According to r²SCAN, InNi$_2$Sc$_8$ (C2/m) has an absolute value of the nuclear quadrupole coupling constant of indium of 281 MHz and a highest ν$_{NQR}$(In) of 45.3 MHz. According to r²SCAN, In$_3$CuSc$_2$ (Pmm2) has a density of states at the Fermi level of 0.56 per eV per atom. At the r²SCAN level, Mn2GaN (C2/m) shows a volume-normalized absorption cross section of a small nanosphere in water (400–700 nm) of 16 μm²/μm³ and a volume-normalized absorption cross section of a small nanosphere in water (700–1350 nm) of 5.0 μm²/μm³. According to r2SCAN+rVV10, ZnPbO$_2$ (Pmn2$_1$) has an average Bader volume per Pb atom of 25.3 Å^3, an average Bader volume per Zn atom of 10.4 Å^3 and an average Bader volume per O atom of 13.8 Å^3.